[r2SCAN meta-GGA] GeTe in #160, polar rhombohedral structure, shear on the (101̄1) plane along [1̄21̄0], other stress components relaxed: Ge-Te bond length (most elongated bond of this type) under a shear strain of 5.2% = 2.861 Å, Ge-Te bond length (most elongated bond of this type) under a shear strain of 5.7% = 2.900 Å
[PBEsol on rescaled r2SCAN geometries] PtAl2 in Fm-3m, free-standing 0.79 nm thick (100) film, 5 atomic layers, both faces Al-terminated, 300 K, current along [001] (remark: not checked against measurements): Sharvin conductance per unit width = 8.68 G₀/nm, conductance per unit cross-section in the ballistic limit = 0.855 ×10¹⁵ S/m², ballistic conductance per area normalized to the bulk value = 0.927, conductivity relative to bulk at the same constant relaxation time = 0.797